Within r2SCAN, Heusler MgNi2Sb(110) (no spin) is found to have a WF of 4.1 eV.

Within r2SCAN, orthorhombic Hf6 Mn1 Os5(123) in #71 (no spin) is found to have a WF of 4.5 eV.